| crystal | space group | theory | remark | mixing enthalpy with respect to C2/m BiAsSe and C2/m SbAsSe [meV/atom] |
|---|---|---|---|---|
| monoclinic BiSbAs2Se2 | C2/m | HSE06+D3(BJ) | doubtful: it includes the strain energy of another functional's geometry | 4.348 |